Compound  Symmetry  System  Theory  Remark  Result
Ga3AlSb4  C222_1  Pb at the Al position, substitution level 1/4  HSE06  doubtful: it includes the strain energy of another functional's geometry  substitution energy 1.7 eV
Ba2Sn3O8  C2/m  -  MACE-MPA-0 (machine-learned potential)  without LO-TO splitting  highest optical phonon frequency at Γ 567 cm⁻¹
TiNb3C3  R3m  neutral N interstitial defect, cell size N_atoms = 28  r2SCAN+SOC  -  density of states within about 0.4 eV of the Fermi energy 0.324 states/eV per atom
V5Ga2Si  I4/mcm  -  optPBE-vdW  doubtful: it includes the strain energy of another functional's geometry  formation energy from the elements -0.2 eV atom⁻¹
AgCu3  P4/mmm  (110)-oriented surface, slab thickness = 5.7 Å  LDA  doubtful  density of states within about 0.2 eV of the Fermi energy 0.382 states/eV per atom
BeCu2Cl4  I-42m  -  evGW@r2SCAN  -  computed maximum gap around the Fermi energy 4.711 eV; computed highest occupied to lowest unoccupied eigenvalue gap 4.711 eV
Fe3Ir  Fm-3m  neutral Fe on the Ir site, cell size N_atoms = 32  PBEsol+DMFT  -  largest paramagnetic-state d-shell local moment at long times 2.439 μ_B; instantaneous d-shell moment (maximum over sites) 2.707 μ_B
face-centered cubic Ir  -  -  OFR2  -  density of states within about 0.4 eV of the Fermi energy 0.940 states/eV per atom
CdZn2Se2Te  P3m1  (11-20) surface, 6.3 Å film  rev-vdW-DF2  doubtful: it includes the strain energy of another functional's geometry  specific surface energy 0.4 J/m^2
RhPt5Pd4  P4/mmm  (110)-oriented surface, slab thickness = 3.9 Å  r2SCAN+SOC  -  density of states within about 0.2 eV of the Fermi energy 1.546 states/eV per atom
Y3ScIn4N8  Cm  Pb at the In position (site 3 of 4), substitution level 1/8  HSE06  -  substitution energy 2.3 eV
In3GaAs4  Pmm2  Si at the In position (site 2 of 2), substitution level 1/12  PET-OMAD-S (machine-learned potential)  -  substitution energy 0.6 eV
NbMoS3Se  Pm  freestanding sheet, thickness of 4 layers  HSE03  doubtful  E_vac − E_F 6.1 eV
ScAsO3  R3m  -  PBEsol  -  C33 93.72 GPa; C44 22.36 GPa; isotropic Poisson ratio (VRH) 0.346; longitudinal sound speed in the polycrystalline material 5.824 km s⁻¹; polycrystalline transverse sound velocity 2.825 km s⁻¹; Debye temperature from elastic constants 388.4 K
Mg2Zn5O7  C2/m  Al at the Zn position (site 1 of 3), substitution level 1/15  r2SCAN  -  a-axis length 10.00 Å; unit-cell parameter b 3.018 Å; unit-cell parameter c 8.998 Å; avg. dopant–NN distance (6 neighbors) 1.965 Å; relative change in volume per atom 0.583 %
Ti3MoAl2  P-3m1  (10-10)-oriented surface, slab thickness = 11.6 Å  MACE-MPA-0 (machine-learned potential)  -  specific surface energy 2.0 J/m^2